| compound | space group | system | method | calculated bandgap [eV] |
|---|---|---|---|---|
| MnRu₂In₃ | P4/mmm | on the lattice of MnCo2In3 | PBEsol+DMFT | 0.00 |